Calculations on the aqueous reaction of HF2⁻ and NH4⁺ with Si(NH2)2F-NHSiH3 (a model cluster for Si3N4) that breaks the Si–N bond (3 extra explicit H2O, [preassociated etchant] = 1 M, associative mechanism) with ωB97M-V/SMD//B3LYP-D4 (remark: this method missed its lab check) yield a Gibbs free energy of association of the separated reactants into the reactant complex at 25 °C of 27.2 kJ mol⁻¹, a free energy of the Si–F bond-forming transition state TS1 relative to the isolated reactants at 25 °C of 37.8 kJ mol⁻¹, a ΔG for forming the first intermediate, an adduct, from the separate reactants at 25 °C of -23.8 kJ mol⁻¹, a free energy of the hydrogen-transfer transition state TS2 with respect to the isolated reactants at 25 °C of -8.9 kJ mol⁻¹, a ΔG of the second intermediate vs. separated reactants (adduct, 25 °C) of -20.4 kJ mol⁻¹ and a Gibbs free energy of TS3 (Si-F bond formation) relative to the separated reactants at 25 °C of -13.9 kJ mol⁻¹.

With r2SCAN with HSE06 band edges, we obtain for the point defect W_{Nb} in trigonal NbLiO3 (remark: a further charge may be stable) a most positive stable charge state of 1 e and a minimum stable charge q_min of -1 e.

Calculations on the reaction MoO2Cl* → MoO2* + Cl* (further dissociation; following MoO2Cl2 → MoO2Cl* + Cl*; the grafted Mo is bonded to two O of the surface) on (101)-oriented anatase TiO2 with a clean surface (surface cell area 1.16 nm²) with transition-state theory on r2SCAN+rVV10 (remark: not checked against measurements) yield a log k (base 10, s⁻¹), 100 °C of -0.5, a log k (base 10, s⁻¹), 200 °C of 2.2, a log k (base 10, s⁻¹), 300 °C of 3.9 and a log k (base 10, s⁻¹), 400 °C of 5.1.

Calculations on SiH3* on W(110) (1.14 nm² surface supercell) with optB88-vdW//rev-vdW-DF2 (remark: at best metastable in rev-vdW-DF2) yield an average formation energy per adsorbed species at 5.3 per square nanometre, relative to SiH4 and H2 in the gas phase of -2.15 eV, an average formation energy per adsorbed species at 6.1 per square nanometre, relative to SiH4 and H2 in the gas phase of -1.94 eV and an average formation energy per adsorbed species at 7.0 per square nanometre, relative to SiH4 and H2 in the gas phase of -1.55 eV.